- Cu2 Fe3 Ir3 (Cmmm), (001)-plane biaxial strain: -1.2%: PBEsol unit-cell parameter a 7.014 angstrom, lattice constant b 7.441 angstrom, c 3.770 angstrom, ρ 14.71 g/cm3, mean nearest-neighbor separation 2.527 angstrom, d_min(Cu–first shell) 2.556 angstrom
- C52H46S4 (P-1): SCC-DFTB+LJ (tight binding) computed lowest direct bandgap 2.244 eV
- F1 O4 Se1 Tl3 (I4/mcm): r2SCAN V/N 18.7 Å^3/atom
- Ba1 Na1 Sb1 Zn1 (F-43m), at the lattice parameters of NaBaHgSb: r2SCAN isotropic Poisson ratio (VRH) 0.320, polycrystalline longitudinal sound velocity 2.815 km s⁻¹, transverse wave speed c_T in a polycrystalline solid 1.448 km s⁻¹, Θ_D (elastic) 151.0 K
- Cu1 In5 (P4/mmm), (100)-plane biaxial strain: -1.5%: r2SCAN V/N 22.9 Å^3/atom
- Co1 Si7 V6 (P4/mmm): PET-OMat-S (machine-learned potential) V/N 12.5 Å^3/atom
- Hf3TiS8, sheet, +3% biaxial strain in its plane: GW (G0W0 from PBE) computed lowest direct bandgap 2.663 eV
- ordered Sr0.5Ca0.5NiAl3 (Amm2): r2SCAN density of states within about 0.2 eV of the Fermi energy 0.470 states/eV per atom
- Ba1 Ni2 Si1 (P63/mmc): PBEsol+DMFT maximum dynamically screened moment of a d shell in the paramagnetic state 0.060 Bohr magnetons, maximum instantaneous local moment of a d shell 0.940 Bohr magnetons, mass enhancement m*/m 1.201
- TaIrAgAl (F-43m): SCAN (remark: doubtful: it includes the strain energy of another functional's geometry) ΔE_f -0.39 eV per atom
- Cl1 F6 Li1 (R-3): PBEsol+D3 (remark: doubtful: it relaxed to a cell whose proportions differ from the given one's by over 8%) ΔE_f -1.24 eV per atom
- CaSnC2O6 (R-3): HSE06+BSE binding energy of the first direct exciton 0.987 eV, photon energy of the first optically allowed exciton resonance 4.003 eV, energy at which optical absorption first reaches 10 per micrometre 3.789 eV, 589 nm reflectivity 12.33 %, 589 nm refractive index 2.083